| formula | space group | system | functional | remark | result | expt. |
|---|---|---|---|---|---|---|
| La₃GeSe₂ | #12 | - | DFT (PBEsol) | - | atomic volume 28 Å³ per atom | - |
| Sn₃Si₂ | #141 | - | MS2 | doubtful: it includes the strain energy of another functional's geometry | formation energy from the elements 0.2 eV atom⁻¹ | - |
| Cd₄Sn₂SeTe₅ | #156 | in the unit cell of Pb₄Sn₂SeTe₅ | DFT (r2SCAN) | - | ⟨dNN⟩ 2.890 angstrom; mean distance d_avg of the 6 nearest atoms from the Cd site 3.244 angstrom | - |
| CaLaNO | #160 | - | SCAN+rVV10 | - | electron effective mass 0.62 mₑ | - |
| Cs₂ZnSnTe₄ | #121 | - | DFT (PBEsol) | - | formation energy from the elements -0.6 eV atom⁻¹ | - |
| 3R-WS₂ | #160 | (0001) plane strained biaxially by +1.5% | DFT (LDA) | - | calculated bandgap 0.8 eV | unstrained WS2 (3R, R3m): optical gap 2.07 eV |
| HgGa₂Se₂ | #166 | - | mBEEF | - | atomic volume 30 Å³ per atom | - |
| RbScC₂S₅O | #1 | - | DFT (r2SCAN) | - | mean shortest distance from S to any other atom 1.722 angstrom | - |
| Zn₃CdSn₈ | #221 | - | DFT (PBEsol) | - | atomic volume 25 Å³ per atom | - |
| Sn₂SeS₃ | #166 | (0001) plane strained biaxially by +1.2% | DFT (r2SCAN) | doubtful | low-frequency dielectric constant 13 | - |
| YCdSi | #189 | in the unit cell of YAgSi | hybrid DFT (HSE06) | - | calculated bandgap 0.0 eV | - |
| Zn₄Se₃Te | #160 | - | DFT (r2SCAN) | - | atomic volume 24 Å³ per atom | - |